MnGa5 (space group I4/mcm), In substituting for Ga (9-fold site), 1 in 20
functional: DFT-r2SCAN
density of states within about 0.4 eV of the Fermi energy: 0.439 states/eV per atom
spin polarization ratio near the Fermi energy: -45.71 %
total magnetization of the cell: 10.79 μB
largest atomic spin magnetic moment: 2.913 μB

HfZrTaSe6 (space group P3m1)
functional: DFT (LDA)
density of states within about 0.4 eV of the Fermi energy: 0.312 states/eV per atom